1. EuGa₂Se₄ in Fddd: GGA-PBEsol spin moment of Eu 6.79 μB